| Crystal | System | Method | Remark | Result |
|---|---|---|---|---|
| a-InGaZnO (In:Ga:Zn = 4:1:1) | O atom (bonded to 3 In and 1 Zn at 2.10 to 2.25 Å), melt-quench model no. 4, without defects | HSE06 on r2SCAN geometries | such values missed their lab check; a learned potential made the glass | NQCC C_Q for ¹⁷O 2.86 MHz |
| a-InGaZnO₄ model prepared by cooling at 270 K/ps | O atom (bonded to 1 In, 1 Ga and 1 Zn; to 2 In, 1 Ga and 1 Zn without the defect; 3.58 Å from the defect) at an O vacancy holding two H (charge +2; as one H on metal and a hydroxyl; the missing O was bonded to 2 Ga and 1 Zn; nearest metals Ga at 1.8 Å, Zn at 1.9 Å, Ga at 2.4 Å, In at 2.8 Å and Zn at 3.6 Å) | DFT-r2SCAN | such values missed their lab check; a learned potential made the glass; includes a lasting rearrangement of the glass | NQCC C_Q for ¹⁷O 4.33 MHz; electric-field-gradient (EFG) asymmetry η 0.73 |
| a-InGaZnO (In:Ga:Zn = 2:1:1) | O atom (bonded to 2 In and 2 Ga; 3.49 Å from the defect) at an O vacancy (charge 0; the missing O was bonded to 2 In and 1 Ga; nearest metals In at 1.6 Å, In at 1.8 Å, In at 2.7 Å, Ga at 2.8 Å and Ga at 3.4 Å) | HSE06 on r2SCAN geometries | such values missed their lab check; a learned potential made the glass | NQCC C_Q for ¹⁷O -2.63 MHz |
| a-InGaZnO (In:Ga:Zn = 2:3:1) | O atom (bonded to 1 In, 1 Ga and 2 Zn; to 1 In, 1 Ga and 1 Zn without the defect; 2.57 Å from the defect) at interstitial H (charge -1; as a hydroxyl; nearest metals Ga at 2.4 Å, In at 2.6 Å, Ga at 2.6 Å, In at 3.0 Å and Zn at 3.1 Å) | DFT-r2SCAN | such values missed their lab check; a learned potential made the glass; metals trap two of the electrons, and in HSE06 such forms are almost never as stable as charge +1 | NQCC C_Q for ¹⁷O -1.64 MHz; electric-field-gradient (EFG) asymmetry η 0.72 |
| In₂O₃ (amorphous) | O atom (bonded to 4 In; 3.23 Å from the defect) at an O vacancy (charge +2; the missing O was bonded to 4 In; nearest metals In at 2.3 Å, In at 2.5 Å, In at 2.5 Å, In at 2.6 Å and In at 3.1 Å) | LAK on r2SCAN geometries | such values missed their lab check; a learned potential made the glass | NQCC C_Q for ¹⁷O 2.18 MHz |
| amorphous indium gallium oxide with an atomic In:Ga ratio of 3:1 | O atom (bonded to 3 In and 1 Ga at 1.93 to 2.29 Å), melt-quench model no. 4, without defects | LAK on r2SCAN geometries | such values missed their lab check; a learned potential made the glass | NQCC C_Q for ¹⁷O 2.48 MHz |
| a-InGaZnO (In:Ga:Zn = 5:1:3) | O atom (neighbours Ga at 1.87 Å (which has 4 O), Zn at 1.88 Å (3 O), Zn at 1.91 Å (4 O); 2.86 Å from the defect) at an O vacancy (charge +2; the missing O was bonded to 2 In and 2 Zn; nearest metals In at 2.4 Å, Zn at 2.5 Å, Zn at 2.5 Å, In at 2.7 Å and Zn at 3.0 Å) | HSE06 on r2SCAN geometries | such values missed their lab check; a learned potential made the glass | NQCC C_Q for ¹⁷O 5.58 MHz; electric-field-gradient (EFG) asymmetry η 0.39 |
| amorphous Ga-Zn oxide (Ga:Zn = 5:1) | O atom (bonded to 3 Ga; 3.02 Å from the defect) at interstitial H (charge -1; as H on metal; nearest metals Zn at 1.7 Å, Ga at 1.7 Å, Zn at 3.1 Å, Ga at 3.2 Å and Zn at 3.2 Å) | LAK on r2SCAN geometries | such values missed their lab check; a learned potential made the glass; usually not the lowest form at this charge; includes a lasting rearrangement of the glass | NQCC C_Q for ¹⁷O 6.01 MHz |
| a-InGaZnO (In:Ga:Zn = 1:4:1) | O atom (bonded to 2 Ga and 1 Zn; 2.56 Å from the defect) at an O vacancy holding one H (charge -1; as H on metal; the missing O was bonded to 1 In and 2 Ga; nearest metals Ga at 1.4 Å, In at 1.9 Å, Ga at 2.1 Å, In at 3.4 Å and Ga at 3.5 Å) | LAK on r2SCAN geometries | such values missed their lab check; a learned potential made the glass; metals trap two of the electrons, and in HSE06 such forms are almost never as stable as charge +1; the sign means little, as η is near 1 | NQCC C_Q for ¹⁷O -3.79 MHz |
| amorphous In-Ga-Zn oxide (In:Ga:Zn = 1:1:2) | O atom (bonded to 2 In and 1 Zn at 1.92 to 2.12 Å), defect-free, quenched sample 2 | r2SCAN with semicore states | such values missed their lab check; a learned potential made the glass | NQCC C_Q for ¹⁷O 4.25 MHz |
| amorphous In-Ga-Zn oxide (In:Ga:Zn = 10:1:1) | O atom (bonded to 2 In and 1 Ga at 1.84 to 2.13 Å), defect-free, quenched sample 1 | r2SCAN with semicore states | such values missed their lab check; a learned potential made the glass | NQCC C_Q for ¹⁷O 3.30 MHz |
| Ga₂O₃ (amorphous) | O atom (bonded to 3 Ga; 2.46 Å from the defect) at interstitial H (charge -1; as H on metal; nearest metals Ga at 1.6 Å, Ga at 2.5 Å, Ga at 2.6 Å, Ga at 2.8 Å and Ga at 3.7 Å) | DFT-r2SCAN | such values missed their lab check; a learned potential made the glass; usually not the lowest form at this charge; includes a lasting rearrangement of the glass | NQCC C_Q for ¹⁷O 5.14 MHz; electric-field-gradient (EFG) asymmetry η 0.33 |
| a-InGaZnO (In:Ga:Zn = 4:2:3) | O atom (bonded to 2 In and 1 Ga; to 2 In, 1 Ga and 1 Zn without the defect; 3.98 Å from the defect) at interstitial H (charge +1; as a hydroxyl; nearest metals Zn at 2.5 Å, In at 2.6 Å, In at 2.9 Å, In at 3.1 Å and Ga at 3.2 Å) | DFT-r2SCAN | such values missed their lab check; a learned potential made the glass | NQCC C_Q for ¹⁷O 4.94 MHz; electric-field-gradient (EFG) asymmetry η 0.89 |
| amorphous In-Ga-Zn oxide (In:Ga:Zn = 2:1:2) | O atom (bonded to 2 In and 1 Zn; 3.45 Å from the defect) at an O vacancy (charge +2; the missing O was bonded to 3 In and 1 Zn; nearest metals In at 2.1 Å, Zn at 2.1 Å, In at 2.3 Å, In at 2.7 Å and In at 3.3 Å) | HSE06 on r2SCAN geometries | such values missed their lab check; a learned potential made the glass | NQCC C_Q for ¹⁷O 5.45 MHz |
| a-InGaZnO (In:Ga:Zn = 3:2:1) | O atom (bonded to 2 In and 1 Ga; 3.08 Å from the defect) at an O vacancy holding two H (charge +2; as one H on metal and a hydroxyl; the missing O was bonded to 2 In, 1 Ga and 1 Zn; nearest metals Ga at 1.9 Å, Zn at 2.4 Å, In at 2.7 Å, In at 3.0 Å and In at 3.7 Å) | DFT-r2SCAN | such values missed their lab check; a learned potential made the glass | NQCC C_Q for ¹⁷O 5.35 MHz; electric-field-gradient (EFG) asymmetry η 0.61 |
| a-InGaZnO (In:Ga:Zn = 3:1:1) | O atom (bonded to 3 In and 1 Zn; 2.90 Å from the defect) at an O vacancy (charge 0; the missing O was bonded to 2 In and 2 Zn; nearest metals In at 1.8 Å, Zn at 2.0 Å, Zn at 2.1 Å, In at 2.4 Å and Zn at 3.2 Å) | HSE06 on r2SCAN geometries | such values missed their lab check; a learned potential made the glass | NQCC C_Q for ¹⁷O 2.14 MHz |
| amorphous indium gallium oxide with an atomic In:Ga ratio of 2:1 | O atom (bonded to 3 In; 3.23 Å from the defect) at an O vacancy holding one H (charge -1; as H on metal; the missing O was bonded to 3 In and 1 Ga; nearest metals In at 1.7 Å, Ga at 2.2 Å, In at 2.2 Å, Ga at 2.5 Å and Ga at 3.5 Å) | LAK on r2SCAN geometries | such values missed their lab check; a learned potential made the glass; metals trap two of the electrons, and in HSE06 such forms are almost never as stable as charge +1 | NQCC C_Q for ¹⁷O 4.60 MHz |
| amorphous indium gallium oxide with an atomic In:Ga ratio of 1:1 | O atom (bonded to 2 In and 2 Ga; 3.50 Å from the defect) at interstitial H (charge -1; as a hydroxyl; nearest metals Ga at 2.5 Å, Ga at 2.5 Å, Ga at 2.5 Å, In at 2.5 Å and Ga at 3.1 Å) | DFT-r2SCAN | such values missed their lab check; a learned potential made the glass; metals trap two of the electrons, and in HSE06 such forms are almost never as stable as charge +1; includes a lasting rearrangement of the glass | NQCC C_Q for ¹⁷O 2.87 MHz; electric-field-gradient (EFG) asymmetry η 0.57 |
| amorphous In-Zn oxide (In:Zn = 1:2) | O atom (bonded to 1 In and 3 Zn; to 2 In and 2 Zn without the defect; 3.37 Å from the defect) at an O vacancy holding one H (charge -1; as H on metal; the missing O was bonded to 1 In and 2 Zn; nearest metals Zn at 1.8 Å, Zn at 2.0 Å, In at 2.2 Å, In at 3.2 Å and Zn at 3.3 Å) | LAK on r2SCAN geometries | such values missed their lab check; a learned potential made the glass; it may ionize in a larger cell; metals trap two of the electrons, and in HSE06 such forms are almost never as stable as charge +1 | NQCC C_Q for ¹⁷O -1.98 MHz |
| a-InGaZnO (In:Ga:Zn = 2:2:1) | O atom (bonded to 3 In; 2.17 Å from the defect) at interstitial H (charge +1; as a hydroxyl; nearest metals Zn at 2.3 Å, In at 2.5 Å, Zn at 2.6 Å, In at 2.6 Å and In at 2.8 Å) | LAK on r2SCAN geometries | such values missed their lab check; a learned potential made the glass | NQCC C_Q for ¹⁷O 4.76 MHz |
| a-InGaZnO (In:Ga:Zn = 3:1:2) | O atom (bonded to 2 In and 2 Zn at 1.90 to 2.29 Å), melt-quench model no. 1, without defects | HSE06 on r2SCAN geometries | such values missed their lab check; a learned potential made the glass | NQCC C_Q for ¹⁷O -2.63 MHz |
| a-InGaZnO (In:Ga:Zn = 1:3:6) | O atom (bonded to 4 Zn; 2.27 Å from the defect) at interstitial H (charge -1; as a hydroxyl; nearest metals Ga at 2.3 Å, Zn at 2.4 Å, Zn at 2.5 Å, Zn at 2.6 Å and Zn at 2.6 Å) | HSE06 on r2SCAN geometries | such values missed their lab check; a learned potential made the glass; metals trap two of the electrons, and in HSE06 such forms are almost never as stable as charge +1; includes a lasting rearrangement of the glass | NQCC C_Q for ¹⁷O 1.76 MHz |